First-principles data

crystal, case, functional, remark, transition-state energy (relative to the separated reactants) [eV], "shift of the transition-state energy by the inhibitor (inhibited less uninhibited surface, each at its best site) [eV]"
bare Ru(0001) surface, "reaction Ru(chd)(CO)3 → Ru(chd)(CO)2* + CO* (Ru(chd)(CO)3 = tricarbonyl(1,3-cyclohexadiene)ruthenium) at a full inhibitor layer of butanethiol (bound by BuSH → C4H9S* + ½ H2; 5.7 per nm²), 1.57 nm² cell", r2SCAN+rVV10, "not checked against measurements; from a constrained structure, not a true saddle; the inhibitors move aside, over an unknown barrier; the top may be a constrained point on the way into the layer", 2.88, 6.95